Within DFT (r2SCAN), the (100) surface plane of CuFeSb (P4/nmm) (7.7 Å film) is found to have a work function Φ of 4.49 eV.